Relaxed structures from a DFT study of Ir on Pt's site at the 1/2⟨110⟩ 60° dislocation in Pt (Fm-3m)

They can include metastable forms and reference structures, such as a clean host or a free molecule. Learned potentials proposed many of the starting structures, and made any amorphous part.

The defect in the dipole's cell (IrPt629), relaxed in PBEsol with the first 423 atoms held:
630
Lattice="42.2779 0 -0.6929 1.1936 27.1104 0.6847 0 0 8.3149" pbc="T T T"
Pt 40.86 10.074 -0.264
Pt 42.398 12.442 -0.335
Pt 39.259 14.587 -0.259
Pt 14.929 1.365 -0.198
Pt 39.349 7.726 -0.17
Pt 36.134 9.88 -0.16
Pt 37.696 12.225 -0.211
Pt 41.211 3.319 -0.053
Pt 37.839 5.403 -0.083
Pt 34.557 14.402 -0.139
Pt 34.724 0.798 -0.013
Pt 39.685 1.034 0.012
Pt 36.293 3.096 -0.031
Pt 32.961 19.008 -0.016
Pt 28.44 18.987 0.079
Pt 30.981 21.285 0.077
Pt 6.497 8.136 0.16
Pt 23.827 19.183 0.162
Pt 19.104 19.406 0.208
Pt 25.807 21.382 0.175
Pt 20.867 21.591 0.25
Pt 27.601 23.53 0.167
Pt 3.283 10.302 0.276
Pt 32.673 23.462 0.268
Pt 22.611 23.738 0.27
Pt 1.832 7.935 0.397
Pt 3.902 3.552 0.641
Pt 0.425 5.613 0.55
Pt 34.325 25.638 0.584
Pt 2.385 1.282 0.67
Pt 5.384 5.79 0.67
Pt 7.409 1.505 0.841
Pt 36.349 21.351 0.757
Pt 37.831 23.591 0.782
Pt 42.799 23.824 0.782
Pt 39.347 25.862 0.753
Pt 41.306 21.53 0.872
Pt 39.896 19.208 1.022
Pt 40.049 12.33 1.115
Pt 41.607 14.702 1.062
Pt 38.444 16.842 1.143
Pt 12.444 1.446 1.191
Pt 9.064 3.68 1.159
Pt 41.734 7.829 1.162
Pt 38.498 9.97 1.181
Pt 35.341 12.139 1.224
Pt 36.91 14.479 1.191
Pt 14.135 3.605 1.255
Pt 40.266 5.507 1.277
Pt 10.762 5.854 1.346
Pt 36.963 7.631 1.253
Pt 13.284 8.148 1.343
Pt 33.757 16.672 1.294
Pt 35.228 19.006 1.259
Pt 37.2 0.908 1.405
Pt 42.171 1.156 1.377
Pt 38.747 3.204 1.353
Pt 8.763 8.133 1.436
Pt 30.706 18.963 1.42
Pt 2.049 26.11 1.411
Pt 7.009 26.345 1.436
Pt 10.299 10.499 1.458
Pt 11.866 12.784 1.473
Pt 13.451 15.044 1.499
Pt 8.742 15.061 1.545
Pt 15.062 17.283 1.539
Pt 10.327 17.362 1.539
Pt 26.149 19.072 1.509
Pt 7.154 19.589 1.536
Pt 28.346 21.308 1.51
Pt 3.893 21.74 1.505
Pt 8.726 21.892 1.52
Pt 30.121 23.47 1.534
Pt 5.439 24.047 1.453
Pt 5.625 10.413 1.583
Pt 7.17 12.741 1.56
Pt 4.032 14.919 1.631
Pt 5.595 17.263 1.58
Pt 21.477 19.298 1.577
Pt 2.381 19.417 1.591
Pt 16.719 19.502 1.596
Pt 11.931 19.631 1.558
Pt 33.658 21.317 1.557
Pt 23.322 21.483 1.603
Pt 13.566 21.857 1.617
Pt 25.098 23.625 1.606
Pt 10.327 24.161 1.561
Pt 4.186 8.041 1.68
Pt 0.937 10.184 1.742
Pt 2.468 12.557 1.679
Pt 0.869 17.07 1.684
Pt 18.426 21.693 1.653
Pt 20.14 23.853 1.695
Pt 15.229 24.049 1.711
Pt 11.971 26.372 1.709
Pt 16.908 26.219 1.792
Pt 2.878 5.714 1.933
Pt 1.406 3.435 2.005
Pt 35.275 23.471 2.022
Pt 4.893 1.414 2.082
Pt 36.84 25.73 2.113
Pt 41.839 25.987 2.124
Pt 6.46 3.672 2.175
Pt 40.326 23.708 2.189
Pt 42.273 19.314 2.337
Pt 38.853 21.428 2.261
Pt 42.398 12.442 2.437
Pt 40.791 16.959 2.449
Pt 9.943 1.492 2.474
Pt 40.859 10.074 2.507
Pt 39.259 14.587 2.513
Pt 37.541 19.102 2.509
Pt 14.929 1.365 2.573
Pt 8.079 5.824 2.644
Pt 39.349 7.726 2.602
Pt 36.134 9.88 2.612
Pt 37.696 12.225 2.561
Pt 34.557 14.402 2.632
Pt 36.102 16.73 2.608
Pt 36.293 3.096 2.741
Pt 41.211 3.319 2.719
Pt 11.615 3.668 2.662
Pt 37.839 5.403 2.688
Pt 13.394 5.828 2.683
Pt 34.724 0.798 2.759
Pt 39.685 1.034 2.783
Pt 11.017 8.177 2.773
Pt 12.629 10.482 2.798
Pt 14.214 12.732 2.826
Pt 32.961 19.008 2.756
Pt 30.98 21.285 2.848
Pt 2.986 23.939 2.84
Pt 4.534 26.236 2.789
Pt 6.497 8.136 2.932
Pt 7.97 10.47 2.898
Pt 9.519 12.784 2.899
Pt 15.803 14.967 2.87
Pt 11.096 15.078 2.904
Pt 17.423 17.193 2.923
Pt 7.96 17.331 2.938
Pt 12.695 17.344 2.923
Pt 28.44 18.987 2.851
Pt 23.827 19.183 2.934
Pt 4.767 19.512 2.939
Pt 9.541 19.634 2.925
Pt 25.807 21.382 2.947
Pt 1.466 21.637 2.916
Pt 6.312 21.83 2.886
Pt 11.142 21.902 2.95
Pt 27.601 23.53 2.939
Pt 7.883 24.131 2.87
Pt 9.486 26.403 2.935
Pt 3.283 10.302 3.048
Pt 4.817 12.664 3.001
Pt 6.387 15.004 2.968
Pt 3.231 17.173 3.01
Pt 19.104 19.406 2.98
Pt 14.325 19.58 2.967
Pt 20.867 21.591 3.021
Pt 15.994 21.783 3.035
Pt 32.672 23.462 3.04
Pt 22.611 23.738 3.042
Pt 12.779 24.121 3.044
Pt 1.679 14.814 3.077
Pt 17.681 23.958 3.103
Pt 1.832 7.935 3.169
Pt 14.443 26.308 3.173
Pt 0.425 5.613 3.322
Pt 2.385 1.282 3.441
Pt 3.902 3.552 3.412
Pt 5.385 5.79 3.442
Pt 34.325 25.638 3.356
Pt 36.348 21.351 3.529
Pt 39.347 25.862 3.524
Pt 7.409 1.505 3.613
Pt 41.306 21.53 3.643
Pt 37.831 23.591 3.554
Pt 42.799 23.824 3.553
Pt 41.607 14.702 3.833
Pt 39.896 19.208 3.794
Pt 9.064 3.68 3.931
Pt 41.734 7.829 3.933
Pt 40.049 12.33 3.886
Pt 38.444 16.842 3.915
Pt 12.444 1.446 3.963
Pt 14.135 3.605 4.027
Pt 40.266 5.507 4.048
Pt 36.963 7.631 4.025
Pt 38.498 9.97 3.953
Pt 35.341 12.139 3.996
Pt 36.91 14.479 3.962
Pt 35.228 19.006 4.031
Pt 42.171 1.156 4.149
Pt 38.747 3.204 4.125
Pt 10.763 5.854 4.118
Pt 13.284 8.148 4.114
Pt 33.757 16.672 4.065
Pt 37.2 0.908 4.177
Pt 8.763 8.133 4.208
Pt 10.299 10.499 4.23
Pt 11.866 12.784 4.245
Pt 30.706 18.963 4.192
Pt 5.439 24.047 4.225
Pt 2.049 26.11 4.182
Pt 7.009 26.345 4.208
Pt 7.17 12.741 4.331
Pt 13.451 15.044 4.271
Pt 8.742 15.061 4.316
Pt 15.062 17.283 4.311
Pt 10.327 17.362 4.311
Pt 26.149 19.072 4.281
Pt 21.477 19.298 4.349
Pt 7.153 19.589 4.308
Pt 11.931 19.631 4.33
Pt 28.345 21.308 4.282
Pt 33.657 21.317 4.329
Pt 3.893 21.74 4.277
Pt 8.726 21.892 4.292
Pt 30.12 23.47 4.306
Pt 10.327 24.161 4.332
Pt 5.625 10.413 4.355
Pt 2.468 12.557 4.45
Pt 4.032 14.919 4.403
Pt 5.595 17.263 4.352
Pt 2.381 19.417 4.362
Pt 16.719 19.502 4.367
Pt 23.322 21.483 4.375
Pt 18.426 21.693 4.425
Pt 13.566 21.857 4.389
Pt 25.097 23.625 4.377
Pt 4.186 8.041 4.452
Pt 0.937 10.184 4.514
Pt 0.869 17.07 4.456
Pt 20.14 23.853 4.467
Pt 15.229 24.049 4.482
Pt 11.971 26.372 4.48
Pt 16.908 26.219 4.564
Pt 2.878 5.714 4.705
Pt 1.406 3.435 4.777
Pt 35.275 23.471 4.794
Pt 4.894 1.414 4.854
Pt 6.46 3.672 4.947
Pt 36.84 25.729 4.884
Pt 41.839 25.987 4.895
Pt 38.853 21.428 5.033
Pt 40.325 23.708 4.96
Pt 42.273 19.314 5.109
Pt 9.943 1.492 5.246
Pt 42.398 12.442 5.208
Pt 40.791 16.959 5.22
Pt 14.929 1.365 5.345
Pt 40.859 10.074 5.279
Pt 37.696 12.225 5.332
Pt 39.259 14.587 5.284
Pt 37.541 19.102 5.281
Pt 11.615 3.668 5.433
Pt 8.079 5.824 5.416
Pt 39.349 7.726 5.373
Pt 36.134 9.88 5.384
Pt 34.557 14.402 5.404
Pt 36.102 16.73 5.38
Pt 34.724 0.798 5.53
Pt 36.293 3.096 5.513
Pt 41.211 3.319 5.491
Pt 37.839 5.403 5.46
Pt 13.394 5.828 5.455
Pt 11.017 8.177 5.545
Pt 32.961 19.008 5.528
Pt 39.685 1.034 5.555
Pt 12.629 10.482 5.569
Pt 14.214 12.732 5.597
Pt 15.803 14.967 5.641
Pt 28.44 18.987 5.622
Pt 30.98 21.285 5.62
Pt 2.986 23.939 5.612
Pt 7.883 24.131 5.642
Pt 4.534 26.236 5.56
Pt 6.497 8.136 5.703
Pt 7.97 10.47 5.67
Pt 9.519 12.784 5.67
Pt 6.387 15.004 5.739
Pt 11.096 15.078 5.675
Pt 17.423 17.193 5.695
Pt 7.96 17.331 5.71
Pt 12.695 17.344 5.695
Pt 23.827 19.183 5.705
Pt 4.767 19.512 5.711
Pt 9.541 19.634 5.697
Pt 14.325 19.58 5.739
Pt 25.806 21.382 5.718
Pt 1.465 21.637 5.688
Pt 6.312 21.83 5.658
Pt 11.142 21.902 5.722
Pt 27.6 23.529 5.711
Pt 9.486 26.403 5.706
Pt 3.283 10.302 5.819
Pt 4.817 12.664 5.772
Pt 1.679 14.814 5.848
Pt 3.231 17.173 5.782
Pt 19.104 19.406 5.751
Pt 20.867 21.591 5.793
Pt 15.994 21.783 5.807
Pt 32.672 23.462 5.812
Pt 22.61 23.738 5.813
Pt 12.779 24.121 5.815
Pt 1.832 7.935 5.94
Pt 17.68 23.958 5.875
Pt 14.443 26.308 5.944
Pt 0.425 5.613 6.093
Pt 34.325 25.638 6.127
Pt 2.385 1.282 6.213
Pt 3.902 3.552 6.184
Pt 5.385 5.79 6.213
Pt 36.348 21.351 6.3
Pt 37.831 23.591 6.326
Pt 42.799 23.824 6.325
Pt 39.347 25.862 6.296
Pt 7.409 1.505 6.384
Pt 41.306 21.53 6.415
Pt 41.607 14.702 6.605
Pt 39.896 19.208 6.565
Pt 12.444 1.446 6.735
Pt 9.064 3.68 6.702
Pt 41.734 7.829 6.705
Pt 38.498 9.97 6.725
Pt 40.049 12.33 6.658
Pt 36.91 14.479 6.734
Pt 38.444 16.842 6.686
Pt 14.135 3.605 6.798
Pt 40.266 5.507 6.82
Pt 36.963 7.631 6.797
Pt 35.341 12.139 6.768
Pt 33.757 16.672 6.837
Pt 35.228 19.006 6.802
Pt 37.2 0.908 6.948
Pt 42.171 1.156 6.921
Pt 38.747 3.204 6.897
Pt 10.762 5.854 6.889
Pt 13.284 8.148 6.886
Pt 8.763 8.133 6.98
Pt 10.299 10.499 7.002
Pt 11.866 12.784 7.017
Pt 13.451 15.044 7.042
Pt 30.706 18.962 6.963
Pt 3.893 21.74 7.048
Pt 5.439 24.047 6.996
Pt 2.049 26.11 6.954
Pt 7.009 26.345 6.979
Pt 5.625 10.413 7.126
Pt 7.17 12.741 7.103
Pt 8.742 15.061 7.088
Pt 5.595 17.263 7.123
Pt 15.062 17.283 7.083
Pt 10.327 17.362 7.083
Pt 26.149 19.072 7.053
Pt 21.477 19.298 7.12
Pt 2.381 19.417 7.134
Pt 16.719 19.502 7.139
Pt 7.153 19.589 7.08
Pt 11.931 19.631 7.101
Pt 28.345 21.308 7.054
Pt 33.657 21.317 7.101
Pt 23.322 21.483 7.147
Pt 8.726 21.892 7.063
Pt 30.12 23.47 7.078
Pt 25.097 23.625 7.149
Pt 10.327 24.161 7.104
Pt 4.186 8.041 7.224
Pt 2.468 12.557 7.222
Pt 4.032 14.919 7.174
Pt 0.869 17.07 7.227
Pt 18.426 21.693 7.196
Pt 13.566 21.857 7.16
Pt 20.14 23.853 7.239
Pt 0.937 10.184 7.286
Pt 15.229 24.049 7.254
Pt 16.908 26.219 7.336
Pt 11.971 26.372 7.252
Pt 1.406 3.435 7.549
Pt 2.878 5.714 7.477
Pt 4.893 1.414 7.625
Pt 35.275 23.471 7.566
Pt 6.46 3.672 7.718
Pt 40.325 23.708 7.732
Pt 36.84 25.729 7.656
Pt 41.839 25.987 7.667
Pt 38.853 21.428 7.804
Pt 42.273 19.314 7.88
Pt 9.943 1.492 8.018
Pt 40.791 16.959 7.992
Pt 37.541 19.102 8.053
Pt 11.615 3.668 8.205
Pt 8.079 5.824 8.187
Pt 13.393 5.828 8.227
Pt 36.102 16.73 8.152
Pt 11.017 8.177 8.317
Pt 12.629 10.482 8.341
Pt 4.533 26.236 8.332
Pt 7.97 10.47 8.442
Pt 14.214 12.732 8.369
Pt 9.519 12.784 8.442
Pt 15.803 14.967 8.413
Pt 11.096 15.078 8.447
Pt 6.312 21.83 8.429
Pt 2.986 23.939 8.384
Pt 7.883 24.131 8.414
Pt 4.817 12.664 8.544
Pt 6.387 15.004 8.511
Pt 17.423 17.193 8.467
Pt 7.96 17.331 8.482
Pt 12.695 17.344 8.467
Pt 4.767 19.512 8.483
Pt 9.541 19.634 8.468
Pt 14.325 19.58 8.511
Pt 1.465 21.637 8.46
Pt 11.142 21.902 8.493
Pt 9.485 26.403 8.478
Pt 1.679 14.814 8.62
Pt 3.231 17.173 8.554
Pt 15.994 21.783 8.578
Pt 17.68 23.958 8.647
Pt 12.779 24.121 8.587
Pt 14.443 26.308 8.716
Pt 24.828 0.918 -0.363
Pt 29.76 0.768 -0.281
Pt 19.886 1.14 -0.291
Pt 26.499 3.098 -0.274
Pt 21.592 3.28 -0.267
Pt 16.638 3.509 -0.182
Pt 28.162 5.285 -0.187
Pt 23.303 5.439 -0.225
Pt 25.012 7.636 -0.159
Pt 31.404 2.981 -0.136
Pt 33.005 5.25 -0.097
Pt 29.792 7.51 -0.132
Pt 34.577 7.553 -0.113
Pt 31.402 9.778 -0.117
Pt 26.671 9.859 -0.122
Pt 28.279 12.097 -0.079
Pt 32.986 12.081 -0.123
Pt 29.862 14.356 -0.053
Pt 23.58 12.263 -0.046
Pt 25.168 14.493 0.009
Pt 31.428 16.642 -0.038
Pt 20.491 14.74 0.06
Pt 26.767 16.726 0.053
Pt 22.111 16.963 0.12
Pt 29.291 25.69 0.236
Pt 24.327 25.875 0.281
Pt 19.376 26.112 0.376
Pt 27.29 0.832 1.028
Pt 22.36 1.024 1.052
Pt 17.411 1.26 1.145
Pt 24.054 3.181 1.1
Pt 28.954 3.019 1.156
Pt 19.127 3.396 1.156
Pt 30.59 5.238 1.246
Pt 25.731 5.374 1.18
Pt 20.872 5.546 1.179
Pt 15.93 5.752 1.249
Pt 27.389 7.561 1.237
Pt 22.644 7.729 1.228
Pt 32.247 0.739 1.262
Pt 33.848 3.012 1.325
Pt 35.419 5.312 1.308
Pt 32.187 7.507 1.269
Pt 17.903 7.951 1.262
Pt 29.033 9.793 1.27
Pt 33.768 9.811 1.255
Pt 24.31 9.925 1.275
Pt 19.615 10.172 1.303
Pt 30.631 12.062 1.289
Pt 25.925 12.163 1.322
Pt 32.209 14.357 1.293
Pt 14.958 10.408 1.369
Pt 21.237 12.394 1.359
Pt 16.558 12.637 1.411
Pt 27.514 14.401 1.367
Pt 22.83 14.612 1.421
Pt 29.097 16.654 1.395
Pt 18.15 14.862 1.467
Pt 24.441 16.837 1.475
Pt 19.773 17.084 1.526
Pt 26.806 25.771 1.623
Pt 31.791 25.649 1.725
Pt 21.85 25.994 1.716
Pt 24.827 0.918 2.408
Pt 29.76 0.767 2.491
Pt 19.887 1.14 2.481
Pt 26.504 3.094 2.494
Pt 21.602 3.287 2.505
Pt 31.405 2.98 2.637
Pt 16.639 3.509 2.589
Pt 28.17 5.279 2.583
Pt 23.321 5.457 2.551
Pt 18.414 5.652 2.594
Pt 29.796 7.507 2.638
Ir 25.013 7.636 2.603
Pt 20.257 7.838 2.621
Pt 32.986 12.08 2.648
Pt 33.005 5.251 2.675
Pt 34.576 7.553 2.657
Pt 15.577 8.061 2.685
Pt 26.659 9.837 2.651
Pt 31.401 9.778 2.654
Pt 21.951 10.054 2.668
Pt 17.286 10.295 2.719
Pt 28.274 12.085 2.693
Pt 23.579 12.267 2.723
Pt 29.862 14.355 2.719
Pt 31.428 16.643 2.734
Pt 18.898 12.519 2.77
Pt 25.169 14.493 2.781
Pt 20.492 14.74 2.832
Pt 26.768 16.725 2.824
Pt 22.111 16.962 2.891
Pt 29.29 25.692 3.006
Pt 24.326 25.876 3.052
Pt 19.375 26.111 3.147
Pt 27.29 0.831 3.801
Pt 22.36 1.024 3.823
Pt 17.41 1.259 3.916
Pt 28.954 3.018 3.93
Pt 24.054 3.18 3.872
Pt 19.126 3.395 3.926
Pt 25.731 5.37 3.933
Pt 20.87 5.545 3.95
Pt 32.246 0.739 4.034
Pt 30.59 5.238 4.02
Pt 15.93 5.752 4.02
Pt 32.187 7.507 4.042
Pt 27.388 7.557 3.992
Pt 22.642 7.726 3.982
Pt 17.903 7.95 4.035
Pt 29.032 9.792 4.041
Pt 33.768 9.811 4.026
Pt 24.311 9.923 4.031
Pt 33.848 3.012 4.097
Pt 35.419 5.312 4.08
Pt 19.615 10.171 4.077
Pt 14.959 10.408 4.141
Pt 30.631 12.061 4.06
Pt 25.925 12.163 4.092
Pt 21.237 12.392 4.132
Pt 27.514 14.401 4.137
Pt 32.209 14.357 4.065
Pt 16.559 12.637 4.183
Pt 22.83 14.612 4.193
Pt 18.15 14.861 4.238
Pt 29.097 16.654 4.166
Pt 24.441 16.836 4.247
Pt 19.772 17.084 4.297
Pt 26.806 25.771 4.395
Pt 31.791 25.649 4.496
Pt 21.849 25.994 4.488
Pt 24.828 0.918 5.18
Pt 29.76 0.767 5.263
Pt 19.886 1.14 5.253
Pt 26.5 3.096 5.264
Pt 21.592 3.279 5.277
Pt 23.301 5.437 5.325
Pt 31.403 2.981 5.409
Pt 16.637 3.509 5.361
Pt 28.162 5.284 5.353
Pt 33.004 5.25 5.447
Pt 18.413 5.652 5.365
Pt 29.791 7.509 5.407
Pt 25.012 7.632 5.364
Pt 34.577 7.553 5.428
Pt 20.259 7.835 5.39
Pt 31.402 9.777 5.425
Pt 26.67 9.857 5.427
Pt 21.958 10.046 5.438
Pt 32.986 12.081 5.419
Pt 15.575 8.061 5.456
Pt 17.286 10.295 5.491
Pt 28.279 12.096 5.465
Pt 23.581 12.263 5.492
Pt 18.899 12.518 5.543
Pt 29.862 14.355 5.49
Pt 31.428 16.641 5.505
Pt 25.168 14.494 5.552
Pt 20.491 14.739 5.603
Pt 26.767 16.727 5.595
Pt 22.111 16.963 5.662
Pt 29.29 25.69 5.777
Pt 24.326 25.875 5.823
Pt 19.375 26.112 5.919
Pt 27.291 0.827 6.572
Pt 22.359 1.021 6.595
Pt 24.051 3.175 6.643
Pt 17.408 1.259 6.688
Pt 28.948 3.021 6.701
Pt 19.121 3.395 6.699
Pt 25.733 5.356 6.713
Pt 20.863 5.542 6.722
Pt 32.247 0.739 6.805
Pt 30.587 5.241 6.79
Pt 15.93 5.753 6.792
Pt 32.191 7.507 6.813
Pt 27.402 7.561 6.773
Pt 22.628 7.725 6.762
Pt 17.898 7.95 6.806
Pt 29.036 9.797 6.813
Pt 33.768 9.811 6.798
Pt 24.309 9.939 6.811
Pt 19.617 10.168 6.847
Pt 30.633 12.063 6.832
Pt 32.209 14.357 6.836
Pt 33.848 3.011 6.868
Pt 35.419 5.313 6.851
Pt 14.958 10.407 6.912
Pt 25.926 12.17 6.865
Pt 21.24 12.391 6.902
Pt 27.513 14.406 6.909
Pt 29.097 16.656 6.938
Pt 16.558 12.637 6.954
Pt 22.829 14.614 6.964
Pt 18.15 14.862 7.01
Pt 24.441 16.837 7.019
Pt 19.773 17.084 7.069
Pt 26.805 25.77 7.166
Pt 31.79 25.649 7.268
Pt 21.849 25.993 7.26
Pt 18.414 5.652 8.138
Pt 20.261 7.836 8.166
Pt 15.576 8.061 8.23
Pt 21.957 10.048 8.212
Pt 17.286 10.295 8.262
Pt 18.899 12.519 8.312

The defect in the perfect supercell (IrPt242), relaxed in PBEsol with the first 39 atoms held:
243
Lattice="21.6026 0 1.3858 12.0015 20.3671 1.3858 0 0 8.3149" pbc="T T T"
Pt 7.201 6.789 1.386
Pt 8.801 9.052 1.386
Pt 8.001 4.526 2.772
Pt 9.601 6.789 2.772
Pt 6.401 9.052 2.772
Pt 11.201 9.052 2.772
Pt 17.602 11.315 2.772
Pt 22.403 11.315 2.772
Pt 19.202 13.578 2.772
Pt 20.803 15.841 2.772
Pt 7.201 6.789 4.157
Pt 8.801 9.052 4.157
Pt 20.002 11.315 4.157
Pt 24.803 11.315 4.157
Pt 21.603 13.578 4.157
Pt 8.001 4.526 5.543
Pt 9.601 6.789 5.543
Pt 6.401 9.052 5.543
Pt 11.201 9.052 5.543
Pt 17.602 11.315 5.543
Pt 22.403 11.315 5.543
Pt 19.202 13.578 5.543
Pt 20.803 15.841 5.543
Pt 7.201 6.789 6.929
Pt 8.801 9.052 6.929
Pt 20.002 11.315 6.929
Pt 24.803 11.315 6.929
Pt 21.603 13.578 6.929
Pt 8.001 4.526 8.315
Pt 9.601 6.789 8.315
Pt 6.401 9.052 8.315
Pt 11.201 9.052 8.315
Pt 17.602 11.315 8.315
Pt 22.403 11.315 8.315
Pt 19.202 13.578 8.315
Pt 20.803 15.841 8.315
Pt 20.002 11.315 9.701
Pt 24.803 11.315 9.701
Pt 21.603 13.578 9.701
Pt 2.392 0 1.383
Pt 7.201 0 1.385
Pt 12.005 0.001 1.386
Pt 16.82 -0.001 1.378
Pt 18.409 2.246 1.377
Pt 3.999 2.261 1.385
Pt 8.801 2.263 1.386
Pt 13.602 2.263 1.387
Pt 5.601 4.525 1.385
Pt 10.402 4.526 1.386
Pt 15.202 4.526 1.387
Pt 12.002 6.789 1.386
Pt 16.802 6.786 1.386
Pt 13.601 9.052 1.386
Pt 10.401 11.316 1.386
Pt 15.202 11.315 1.386
Pt 12.001 13.581 1.387
Pt 13.602 15.841 1.387
Pt 4.801 0 2.771
Pt 9.601 0 2.771
Pt 14.411 0 2.77
Pt 19.203 0 2.762
Pt 1.602 2.265 2.771
Pt 6.4 2.262 2.772
Pt 11.202 2.262 2.772
Pt 16.006 2.26 2.771
Pt 20.806 2.268 2.774
Pt 3.202 4.526 2.772
Pt 12.803 4.525 2.773
Pt 17.605 4.518 2.769
Pt 22.404 4.528 2.771
Pt 4.801 6.789 2.772
Pt 14.402 6.789 2.772
Pt 19.201 6.787 2.771
Pt 24.003 6.789 2.771
Pt 16.002 9.053 2.771
Pt 20.802 9.052 2.771
Pt 25.603 9.052 2.772
Pt 8.002 11.316 2.771
Pt 12.802 11.314 2.771
Pt 27.204 11.316 2.771
Pt 9.603 13.58 2.772
Pt 14.401 13.579 2.772
Pt 24.004 13.579 2.771
Pt 28.804 13.58 2.771
Pt 11.198 15.849 2.769
Pt 16.001 15.842 2.772
Pt 25.605 15.842 2.771
Pt 30.405 15.845 2.771
Pt 12.798 18.107 2.77
Pt 17.602 18.104 2.772
Pt 22.404 18.105 2.772
Pt 27.207 18.106 2.771
Pt 31.998 18.122 2.763
Pt 2.391 0 4.159
Pt 7.201 0 4.158
Pt 12.001 0 4.157
Pt 21.599 0.003 4.157
Pt 3.999 2.261 4.157
Pt 8.801 2.263 4.157
Pt 13.605 2.26 4.158
Pt 18.406 2.261 4.157
Pt 5.6 4.525 4.158
Pt 10.402 4.526 4.157
Pt 15.206 4.524 4.157
Pt 20.003 4.529 4.157
Pt 12.002 6.789 4.157
Pt 16.802 6.79 4.157
Pt 21.602 6.79 4.157
Pt 13.602 9.051 4.157
Pt 18.402 9.051 4.157
Pt 23.203 9.052 4.157
Pt 10.402 11.316 4.158
Pt 15.201 11.315 4.157
Pt 12.002 13.577 4.157
Pt 16.801 13.579 4.157
Pt 26.403 13.578 4.157
Pt 13.598 15.843 4.157
Pt 18.402 15.841 4.157
Pt 23.203 15.842 4.157
Pt 28.002 15.839 4.157
Pt 15.199 18.107 4.157
Pt 20.003 18.104 4.157
Pt 24.805 18.106 4.157
Pt 29.601 18.099 4.161
Pt 4.797 -0.001 5.543
Pt 9.601 0 5.544
Pt 14.411 0 5.546
Pt 1.597 2.261 5.543
Pt 6.399 2.262 5.543
Pt 11.202 2.263 5.543
Pt 16.005 2.26 5.545
Pt 20.806 2.268 5.539
Pt 3.198 4.525 5.544
Pt 12.803 4.525 5.542
Pt 17.605 4.518 5.545
Pt 22.404 4.528 5.543
Pt 4.8 6.788 5.543
Pt 14.403 6.788 5.543
Pt 19.201 6.787 5.543
Pt 24.003 6.789 5.543
Pt 16.002 9.053 5.544
Pt 20.802 9.052 5.543
Pt 25.603 9.052 5.543
Pt 8.002 11.316 5.544
Pt 12.802 11.314 5.544
Pt 27.203 11.315 5.543
Pt 9.602 13.58 5.544
Pt 14.401 13.579 5.543
Pt 24.003 13.578 5.543
Pt 28.804 13.577 5.543
Pt 11.198 15.849 5.546
Pt 16.001 15.842 5.542
Pt 25.602 15.841 5.543
Pt 30.403 15.839 5.543
Pt 12.798 18.107 5.544
Pt 17.602 18.105 5.543
Pt 22.404 18.105 5.543
Pt 27.201 18.102 5.543
Pt 32 18.106 5.543
Pt 28.807 20.364 5.544
Pt 19.203 0 5.553
Pt 7.2 0 6.929
Pt 12.004 0.001 6.928
Pt 16.821 -0.001 6.938
Pt 21.584 0 6.937
Pt 18.408 2.246 6.937
Pt 3.998 2.261 6.929
Pt 8.8 2.263 6.929
Pt 13.601 2.263 6.928
Pt 5.6 4.525 6.929
Pt 10.401 4.526 6.929
Pt 15.202 4.526 6.928
Pt 20.001 4.522 6.929
Pt 12.002 6.789 6.929
Pt 16.803 6.786 6.928
Pt 21.602 6.787 6.929
Pt 13.601 9.052 6.929
Pt 18.402 9.051 6.929
Pt 23.202 9.052 6.929
Pt 10.402 11.316 6.929
Pt 15.202 11.315 6.929
Pt 12.001 13.581 6.928
Pt 16.802 13.579 6.929
Pt 26.403 13.578 6.929
Pt 13.602 15.841 6.928
Pt 18.402 15.841 6.929
Pt 23.203 15.842 6.929
Pt 28.002 15.839 6.929
Pt 15.202 18.104 6.928
Pt 20.003 18.104 6.929
Pt 24.805 18.106 6.929
Pt 29.6 18.099 6.926
Pt 4.799 -0.001 8.316
Pt 9.602 0 8.315
Pt 14.407 0.002 8.315
Ir 19.202 0 8.315
Pt 20.791 2.247 8.314
Pt 1.597 2.261 8.314
Pt 6.4 2.262 8.315
Pt 11.202 2.262 8.315
Pt 15.998 2.266 8.315
Pt 3.199 4.525 8.314
Pt 12.801 4.526 8.315
Pt 17.602 4.521 8.315
Pt 22.397 4.518 8.315
Pt 4.8 6.788 8.315
Pt 14.402 6.789 8.315
Pt 19.202 6.787 8.315
Pt 24.003 6.789 8.315
Pt 16.003 9.051 8.315
Pt 20.802 9.051 8.315
Pt 25.604 9.053 8.315
Pt 8.002 11.316 8.315
Pt 12.801 11.316 8.315
Pt 27.204 11.316 8.315
Pt 9.602 13.58 8.315
Pt 14.401 13.578 8.315
Pt 24.004 13.579 8.315
Pt 28.804 13.58 8.316
Pt 11.202 15.846 8.315
Pt 16.002 15.841 8.315
Pt 25.605 15.842 8.315
Pt 30.405 15.845 8.315
Pt 12.806 18.101 8.315
Pt 17.602 18.105 8.315
Pt 22.404 18.105 8.315
Pt 27.207 18.106 8.315
Pt 31.997 18.121 8.323
Pt 14.397 20.365 8.315
Pt 21.584 0.001 9.692
Pt 20.002 4.522 9.7
Pt 21.602 6.787 9.7
Pt 18.402 9.051 9.7
Pt 23.203 9.052 9.7
Pt 16.802 13.579 9.701
Pt 26.404 13.579 9.701
Pt 18.402 15.841 9.701
Pt 23.204 15.842 9.701
Pt 28.009 15.849 9.7
Pt 15.203 18.104 9.701
Pt 20.003 18.104 9.7
Pt 24.806 18.106 9.701
Pt 29.615 18.12 9.701
